PBEsol gives SrCaTi2O6 (Fm-3m) (remark: doubtful: the cell and its end members may not have kept one structure) an energy of mixing from SrTiO3 and CaTiO3 in the Pm-3m structure of 2.210 meV/atom.